Computed values

| Compound | Symmetry | Theory | Remark | Formation energy [eV per atom] |
|---|---|---|---|---|
| orthorhombic Y2ZnIn | Amm2, no. 38 | PBEsol | - | -0.42 |
| rhombohedral Hf2VS6 | R-3, no. 148 | rev-vdW-DF2 | - | -1.43 |
| orthorhombic NiPt7Sn | Imm2, no. 44 | MACE-MPA-0 (machine-learned potential) | - | -0.16 |
| cubic VCrFe4 | F-43m, no. 216 | r2SCAN | doubtful | 0.13 |